Calculated properties

[Cr(C2H4NO2)(H2O)4]²⁺ complex in water, octahedral, quartet, ligand bound by 1 amine N and 1 carboxyl O; ligand, in any protonation state: glycinate | B3LYP-D4/C-PCM with 12 explicit outer waters | mean bond length from Cr to the ligand's carboxyl O 1.964 Å | mean bond length from Cr to the ligand's amine N 2.072 Å | mean bond length from Cr to water 2.001 Å | number of hydrogen bonds donated to the outer waters 8 | number of hydrogen bonds accepted from the outer waters 1